{"compound": "amorphous-phase Ga₂O₃", "system": "Ga atom (bonded to 5 O; 3.88 Å from the defect) at an O vacancy holding one H (charge +1; as H on metal; the missing O was bonded to 3 Ga; nearest metals Ga at 1.6 Å, Ga at 2.8 Å, Ga at 3.0 Å, Ga at 3.1 Å and Ga at 3.3 Å)", "method": "r2SCAN", "remark": "not checked against measurements; a learned potential made the glass; without the cell's charged background, about 0.2 eV higher per unit of positive charge; with the core hole its sign may differ", "initial-state gallium 1s core-electron binding energy minus its mean value in the film without defects [eV]": 0.42, "Ga 1s BE shift (initial state only, same atom, defective minus pristine) [eV]": 0.31}
{"compound": "amorphous 2:3:1 indium-gallium-zinc oxide", "system": "Ga atom (bonded to 5 O; 3.81 Å from the defect) at interstitial H (charge -1; as a hydroxyl; nearest metals In at 2.6 Å, Ga at 2.8 Å, In at 2.9 Å, Ga at 3.0 Å and In at 3.1 Å)", "method": "r2SCAN", "remark": "not checked against measurements; a learned potential made the glass; metals trap two of the electrons, and in HSE06 such forms are almost never as stable as charge +1; includes a lasting rearrangement of the glass; without the cell's charged background, about 0.2 eV higher per unit of positive charge; with the core hole its sign may differ", "initial-state gallium 1s core-electron binding energy minus its mean value in the film without defects [eV]": 0.02, "Ga 1s BE shift (initial state only, same atom, defective minus pristine) [eV]": -0.19}
{"compound": "amorphous 1:4:1 indium-gallium-zinc oxide", "system": "Ga atom (bonded to 5 O; 3.61 Å from the defect) at an O vacancy with one H 2.6 Å away (charge -1; as H on metal; the missing O was bonded to 1 In and 2 Ga; the metals nearest to the vacant site are Ga at 1.4 Å, In at 1.9 Å, Ga at 2.1 Å, Zn at 3.1 Å and Ga at 3.4 Å)", "method": "r2SCAN", "remark": "not checked against measurements; a learned potential made the glass; metals trap two of the electrons, and in HSE06 such forms are almost never as stable as charge +1; without the cell's charged background, about 0.2 eV higher per unit of positive charge; with the core hole its sign may differ", "initial-state gallium 1s core-electron binding energy minus its mean value in the film without defects [eV]": -0.14, "Ga 1s BE shift (initial state only, same atom, defective minus pristine) [eV]": 0.02}
{"compound": "a-InGaO (In:Ga = 1:5)", "system": "Ga atom (bonded to 4 O; 3.29 Å from the defect) at interstitial H (charge +1; as a hydroxyl; nearest metals Ga at 2.4 Å, Ga at 2.5 Å, Ga at 2.6 Å, Ga at 2.8 Å and Ga at 3.1 Å)", "method": "r2SCAN", "remark": "not checked against measurements; a learned potential made the glass; includes a lasting rearrangement of the glass; without the cell's charged background, about 0.2 eV higher per unit of positive charge; with the core hole its sign may differ", "initial-state gallium 1s core-electron binding energy minus its mean value in the film without defects [eV]": -0.25, "Ga 1s BE shift (initial state only, same atom, defective minus pristine) [eV]": -0.10}
{"compound": "amorphous In-Ga-Zn oxide (In:Ga:Zn = 1:3:2)", "system": "Ga atom (neighbours O at 1.85, 1.87 and 1.87 Å; H at 1.61 Å; nearest metal Zn at 2.87 Å; 1.61 Å from the defect) at an O vacancy holding one H (charge +1; as H on metal; the missing O was bonded to 2 Ga and 2 Zn; nearest metals Zn at 1.7 Å, Ga at 1.9 Å, Ga at 2.3 Å, Zn at 2.4 Å and Ga at 3.4 Å)", "method": "r2SCAN", "remark": "not checked against measurements; a learned potential made the glass; without the cell's charged background, about 0.2 eV higher per unit of positive charge; with the core hole its sign may differ", "initial-state gallium 1s core-electron binding energy minus its mean value in the film without defects [eV]": 0.44, "Ga 1s BE shift (initial state only, same atom, defective minus pristine) [eV]": 0.21}
{"compound": "a-GaZnO (Ga:Zn = 1:1)", "system": "Ga atom (bonded to 4 O; 3.06 Å from the defect) at interstitial H (charge -1; as H on metal; nearest metals Ga at 1.5 Å, Zn at 2.8 Å, Zn at 2.9 Å, Ga at 3.1 Å and Ga at 3.2 Å)", "method": "r2SCAN", "remark": "not checked against measurements; a learned potential made the glass; usually not the lowest form at this charge; without the cell's charged background, about 0.2 eV higher per unit of positive charge; with the core hole its sign may differ", "initial-state gallium 1s core-electron binding energy minus its mean value in the film without defects [eV]": 0.11, "Ga 1s BE shift (initial state only, same atom, defective minus pristine) [eV]": 0.04}
{"compound": "amorphous In-Ga oxide (In:Ga = 1:1)", "system": "Ga atom (bonded to 4 O; 3.92 Å from the defect) at an O vacancy holding two H (charge 0; as two H on metals; the missing O was bonded to 2 In and 2 Ga; nearest metals Ga at 2.2 Å, Ga at 2.2 Å, In at 2.3 Å, In at 2.8 Å and In at 3.4 Å)", "method": "r2SCAN", "remark": "not checked against measurements; a learned potential made the glass; with the core hole its sign may differ", "initial-state gallium 1s core-electron binding energy minus its mean value in the film without defects [eV]": 0.32, "Ga 1s BE shift (initial state only, same atom, defective minus pristine) [eV]": 0.01}
{"compound": "a-GaZnO (Ga:Zn = 5:1)", "system": "Ga atom (bonded to 4 O; 4.00 Å from the defect) at an O vacancy (charge 0; the missing O was bonded to 2 Ga and 1 Zn; nearest metals Ga at 1.3 Å, Zn at 1.8 Å, Ga at 2.4 Å, Ga at 2.9 Å and Zn at 3.5 Å)", "method": "r2SCAN", "remark": "not checked against measurements; a learned potential made the glass; with the core hole its sign may differ", "initial-state gallium 1s core-electron binding energy minus its mean value in the film without defects [eV]": 0.13, "Ga 1s BE shift (initial state only, same atom, defective minus pristine) [eV]": 0.37}
{"compound": "a-GaZnO (Ga:Zn = 2:1)", "system": "Ga atom (bonded to 4 O; 3.59 Å from the defect) at an O vacancy with one H 2.8 Å away (charge -1; as H on metal; the missing O was bonded to 2 Ga and 1 Zn; the metals nearest to the vacant site are Ga at 1.5 Å, Ga at 1.5 Å, Zn at 2.6 Å, Ga at 3.5 Å and Zn at 3.5 Å)", "method": "r2SCAN", "remark": "not checked against measurements; a learned potential made the glass; metals trap two of the electrons; without the cell's charged background, about 0.2 eV higher per unit of positive charge; with the core hole its sign may differ", "initial-state gallium 1s core-electron binding energy minus its mean value in the film without defects [eV]": -0.26, "Ga 1s BE shift (initial state only, same atom, defective minus pristine) [eV]": 0.12}
{"compound": "a-GaZnO (Ga:Zn = 1:5)", "system": "Ga atom (bonded to 4 O; 3.99 Å from the defect) at an O vacancy holding two H (charge 0; as two H on metals; the missing O was bonded to 4 Zn; nearest metals Zn at 2.0 Å, Zn at 2.1 Å, Zn at 2.4 Å, Zn at 2.8 Å and Zn at 2.9 Å)", "method": "r2SCAN", "remark": "not checked against measurements; a learned potential made the glass; includes a lasting rearrangement of the glass; with the core hole its sign may differ", "initial-state gallium 1s core-electron binding energy minus its mean value in the film without defects [eV]": 0.15, "Ga 1s BE shift (initial state only, same atom, defective minus pristine) [eV]": 0.11}
{"compound": "amorphous In-Ga-Zn oxide (In:Ga:Zn = 1:3:6)", "system": "Ga atom (bonded to 4 O; 2.78 Å from the defect) at an O vacancy (charge +2; the missing O was bonded to 1 Ga and 2 Zn; nearest metals Zn at 1.8 Å, Ga at 2.4 Å, Zn at 2.5 Å, Zn at 2.7 Å and Ga at 2.8 Å)", "method": "r2SCAN", "remark": "not checked against measurements; a learned potential made the glass; includes a lasting rearrangement of the glass; without the cell's charged background, about 0.2 eV higher per unit of positive charge; with the core hole its sign may differ", "initial-state gallium 1s core-electron binding energy minus its mean value in the film without defects [eV]": 0.07, "Ga 1s BE shift (initial state only, same atom, defective minus pristine) [eV]": -0.07}
{"compound": "a-GaZnO (Ga:Zn = 1:2)", "system": "Ga atom (with a share of the trapped electrons; neighbours O at 1.86, 1.87 and 1.89 Å; nearest metal Ga at 2.62 Å; 1.69 Å from the defect) at an O vacancy (charge 0; the missing O was bonded to 3 Ga and 1 Zn; nearest metals Ga at 1.6 Å, Ga at 1.7 Å, Ga at 2.1 Å, Zn at 2.4 Å and Ga at 3.1 Å)", "method": "r2SCAN", "remark": "not checked against measurements; a learned potential made the glass; with the core hole its sign may differ", "initial-state gallium 1s core-electron binding energy minus its mean value in the film without defects [eV]": 0.27, "Ga 1s BE shift (initial state only, same atom, defective minus pristine) [eV]": 0.11}
{"compound": "a-InGaO (In:Ga = 2:1)", "system": "Ga atom (bonded to 5 O; 3.63 Å from the defect) at an O vacancy holding one H (charge -1; as H on metal; the missing O was bonded to 2 In and 1 Ga; nearest metals Ga at 1.6 Å, In at 1.9 Å, In at 2.4 Å, In at 3.1 Å and Ga at 3.1 Å)", "method": "r2SCAN", "remark": "not checked against measurements; a learned potential made the glass; metals trap two of the electrons, and in HSE06 such forms are almost never as stable as charge +1; without the cell's charged background, about 0.2 eV higher per unit of positive charge; with the core hole its sign may differ", "initial-state gallium 1s core-electron binding energy minus its mean value in the film without defects [eV]": -0.22, "Ga 1s BE shift (initial state only, same atom, defective minus pristine) [eV]": -0.12}
{"compound": "amorphous-phase InGaZnO₄", "system": "Ga atom (bonded to 5 O; 3.29 Å from the defect) at an O vacancy (charge +2; the missing O was bonded to 2 In and 2 Ga; nearest metals In at 2.2 Å, Ga at 2.3 Å, Ga at 2.4 Å, In at 2.7 Å and Ga at 3.3 Å)", "method": "r2SCAN", "remark": "not checked against measurements; a learned potential made the glass; without the cell's charged background, about 0.2 eV higher per unit of positive charge; with the core hole its sign may differ", "initial-state gallium 1s core-electron binding energy minus its mean value in the film without defects [eV]": -0.26, "Ga 1s BE shift (initial state only, same atom, defective minus pristine) [eV]": 0.28}
{"compound": "amorphous 3:2:1 indium-gallium-zinc oxide", "system": "Ga atom (bonded to 4 O; to 5 O without the defect; 3.70 Å from the defect) at an O vacancy (charge +2; the missing O was bonded to 3 In; nearest metals In at 2.0 Å, In at 2.3 Å, In at 2.4 Å, Ga at 3.1 Å and Ga at 3.4 Å)", "method": "r2SCAN", "remark": "not checked against measurements; a learned potential made the glass; without the cell's charged background, about 0.2 eV higher per unit of positive charge; with the core hole its sign may differ", "initial-state gallium 1s core-electron binding energy minus its mean value in the film without defects [eV]": -0.38, "Ga 1s BE shift (initial state only, same atom, defective minus pristine) [eV]": -0.35}